* gaseous Zr(NO3)4, from the crystal with space group P21/c, 4 formula units per primitive cell, hypothetical packing copied from the Ti analogue: rev-vdW-DF2 dipole moment 0.00 D, lowest harmonic wavenumber 42 cm-1, mean Zr-O bond length 2.214 Å
* PF adsorbed on NiAl(110) exposing both Al and Ni atoms: RPBE//rev-vdW-DF2 (remark: the same calculation in rev-vdW-DF2 missed its lab check) formation energy (against HF(g), PH3(g) and H2(g)) -0.78 eV
* CCCCC* formation from the C5* ring on Mo(321), ring-C5: a ring of bare carbon atoms: harmonic transition-state theory on optB88-vdW//rev-vdW-DF2 (remark: the same calculation in rev-vdW-DF2 missed its lab check on barriers) log10 of the forward rate constant in s⁻¹ (200 °C) 9.7, log10 of the forward rate constant in s⁻¹ (300 °C) 10.3, log10 of the forward rate constant in s⁻¹ (400 °C) 10.8, log10 of the backward rate constant in s⁻¹ (300 °C) -6.9
* MgF2(110), reaction Mg* + F* + HCl(g) → MgCl* + HF(g) at a top Mg atom (originally bonded to 5 F), 1.58 nm² cell: ωB97M-V//r2SCAN+rVV10 (remark: not checked against measurements; a state may be metastable) reaction energy of the ligand's uptake 0.82 eV
* otherwise H-covered Si(001)-2×1, reaction SiH2Cl2(g) → SiH2Cl* + Cl* (dissociative adsorption; SiH2Cl goes to the Si atom and Cl to the Ga atom) at the two atoms of one dimer (bare Si and bare Ga), 2.36 nm² cell: r2SCAN+rVV10 (remark: not checked against measurements) adsorption energy before reaction (negative if bound) -0.46 eV, reaction energy (from the separated reactants to the product) -1.08 eV
* β-silicon nitride, O interstitial neighboring the O interstitial, charge -1, C1 symmetry, local vibrational mode: the only one, mainly a stretch of N-N: PBEsol at r2SCAN's lattice harmonic wavenumber 1247 cm-1
* Al (space group Fm-3m), Mn-O pair (Mn on Al's site and interstitial O), 108-site supercell: PBEsol on rescaled r2SCAN geometries (remark: not checked against measurements; takes r2SCAN's k-mesh correction, which is too large for this functional; may not be converged with the k-mesh; only an order of magnitude, with no vibrational entropy) log10 of the equilibrium pairing constant (the pairs' concentration over the product of the lone atoms', all per host atom, in dilute solution at 100 °C) 1.9, log10 of the equilibrium pairing constant (the pairs' concentration over the product of the lone atoms', all per host atom, in dilute solution at 400 °C) 1.6
* gas-phase dissociative electron attachment e⁻ + MoCl2(NMe2) → MoCl2 + NMe2⁻: r2SCAN-D4//ωB97X-D3(BJ) (remark: not checked against measurements) thermochemical threshold energy at 0 K 2.88 eV
* tungsten (space group Im-3m, no. 229), Ag_W at the 71° mixed 1/2⟨111⟩ dislocation, slip vector 1/2⟨111⟩ on (110), line sense along ⟨111⟩, one defect per 8.2 Å of dislocation length: RPBE on PBEsol geometries (remark: the same calculation in r2SCAN missed its lab check) binding energy to the dislocation (positive if they attract) 1.07 eV
* Hf₀.₅Zr₀.₅O₂:Sc (Pca2₁, 6.25% cation-site substitution, 1.56% of O sites vacant for charge balance), epitaxial constraint: polar phase (111), biaxial strain -3%, orientation of lowest energy for this phase, 1 SQS, Hf₁₅Zr₁₅Sc₂O₆₃: r2SCAN meta-GGA (remark: not checked against measurements) energy relative to the polar Pca21 film -1.6 meV per formula unit
* hafnium nitride (space group Fm-3m, no. 225), Al interstitial: optB86b-vdW on r2SCAN geometries (remark: not checked against measurements; it pushes an atom of N off its site) solution energy (against bulk Al) 9.08 eV
* amorphous InGaO_x (In/Ga = 1/1), O atom (of a hydroxyl; neighbours Ga at 1.94 Å (which has 5 O), In at 2.18 Å (6 O), In at 2.54 Å (6 O); H at 1.022 Å; 1.02 Å from the defect) at interstitial H (charge +1; as a hydroxyl; nearest metals Ga at 2.4 Å, Ga at 2.5 Å, In at 2.5 Å, In at 2.6 Å and Ga at 3.1 Å): LAK with a full core hole on r2SCAN geometries (remark: such values missed their lab check; a learned potential made the glass) shift of the onset of the O K-edge absorption (relative to the same atom without the defect) 1.91 eV, shift of the centroid of the O K-edge absorption (relative to the same atom without the defect) 1.25 eV
* dissociation of SnCl₂⁻ into SnCl and Cl⁻ in the gas phase: ωB97M-V//ωB97X-D3(BJ) (remark: not checked against measurements) dissociation energy at 0 K 1.92 eV
* Rh self-diffusion along the coherent interface of Rh(111) with Ru(0001), near-coincidence match 1:1, rotated through 0°, Ru layer strained in plane by -0.6% and -0.6%: RPBE (remark: the same calculation in r2SCAN missed its lab check; an idealized interface) migration barrier of the Rh vacancy (along [-101]) 1.69 eV, migration barrier of the Rh vacancy (along [1-21]) 1.69 eV, migration barrier of the Rh self-interstitial (along [-101]) 0.13 eV, migration barrier of the Rh self-interstitial (along [1-21]) 0.13 eV
* gaseous BCl2(acac)⁺, doublet, cation of: (acetylacetonato)dichloroborane: ωB97X-D3(BJ) zero-point energy 3.308 eV
* CH₃F adsorbed on CoAl(110) exposing both Al and Co atoms: r2SCAN+rVV10//rev-vdW-DF2 (remark: the same calculation in rev-vdW-DF2 missed its lab check on binding energies; the slab's lower magnetic state isn't used) harmonic free energy of adsorption at 10 Pa (200 °C) 0.75 eV, harmonic free energy of adsorption at 10 Pa (300 °C) 0.94 eV, harmonic free energy of adsorption at 10 Pa (400 °C) 1.13 eV
* interstitial H near the interface of SiO2 on Si(110), 5.2 Å into the amorphous SiO2 from interface 2, bonded to 1 O at charge +1, bonded to 1 Si at charge -1, Fermi level at the VBM of Si, against H2 molecules: HSE06 hybrid DFT (remark: one site in one model; a lower state of another sort isn't counted; not checked against measurements) formation energy (charge 0) 2.38 eV
* adsorbate-free hexagonal La₂O₃(0001), Hf atom (in Cl3Hf; bonded to 3 Cl, and to 2 O of the surface) of the adsorbed product of the step HfCl4 → HfCl3* + Cl*, surface concentration Γ = 0.83 nm⁻²: PBEsol ΔSCF on r2SCAN+rVV10 geometries (remark: not checked against measurements; the product may have lower forms; a little less sure, as it converged slowly; less sure for a transition metal in a compound) core-level Hf 4f7/2 binding-energy shift (relative to Hf bonded to 4 Cl in gaseous HfCl4) -3.43 eV
* cubic boron arsenide, substitutional Na impurity at the B site: HSE06 hybrid DFT distance from the Na atom to its nearest neighbour, As (charge +1) 2.41 Å, displacement of the Na atom from the lattice site (charge +1) 1.33 Å, distance from the Na atom to its nearest neighbour, As (charge 0) 2.37 Å, displacement of the Na atom from the lattice site (charge 0) 0.80 Å, distance from the Na atom to its nearest neighbour, B (charge -1) 2.33 Å, displacement of the Na atom from the lattice site (charge -1) 1.64 Å
* HNMe2 adsorbed on fluorinated rutile TiO2(110), with 5.2 terminal F and 5.2 bridging F per nm², molecularly adsorbed at 0.87 per nm²: RPBE-D3//r2SCAN+rVV10 (remark: not checked against measurements; depends on the slab's thickness; the surface is metastable, as it has a lower form) adsorption energy (negative if bound) -0.67 eV
* amorphous indium gallium zinc oxide with an atomic ratio of In:Ga:Zn = 2:1:3, O atom (bonded to 1 In, 1 Ga and 2 Zn at 1.85 to 2.22 Å), defect-free, melt-quenched sample 2: r2SCAN with semicore states (remark: such values missed their lab check; a learned potential made the glass) quadrupole coupling C_Q of ¹⁷O 2.24 MHz
* cyclo[CH₂CH₂CH₂CH₂CH₂CH₂CH₂CH₂]_ads → cyclo[CH₂CH₂CH₂CH₂CH₂CH₂CH₂CH]_ads + H_ads at the rhodium (211) surface: optB88-vdW//rev-vdW-DF2 (remark: not checked against measurements) reaction energy (each species adsorbed separately) -0.12 eV
* layered hexagonal (held flat) GaN with Be on 18.8% of the cation sites and compensating vacancies on 6.25% of the N sites, stress-free, one quasi-random Ga39Be9N45 cell: HSE06 on r2SCAN+rVV10 geometries (remark: not checked against measurements) highest filled level relative to the wurtzite phase's (aligned at the anions) 0.32 eV, lowest empty level relative to the wurtzite phase's (aligned at the anions) 0.13 eV
* dissociation of adsorbed SiHF₃ into adsorbed SiF₃ and H on Ni/Si-terminated NiSi(010) (b < a < c setting): harmonic transition-state theory on r2SCAN+rVV10//rev-vdW-DF2 (remark: the same calculation in rev-vdW-DF2 missed its lab check on barriers) log10 of the forward rate constant in s⁻¹ (200 °C) 12.9, log10 of the forward rate constant in s⁻¹ (300 °C) 12.9, log10 of the forward rate constant in s⁻¹ (400 °C) 12.9, log10 of the backward rate constant in s⁻¹ (300 °C, per site at unit coverages) 5.8, log10 of the reaction probability per collision from the gas (300 °C) 0.0